Simulation summary

Q: What does r2SCAN+D3(BJ) give for ZnCdGaIn3O8 (R3m)?
A: The heat of formation is -1.8 eV/atom.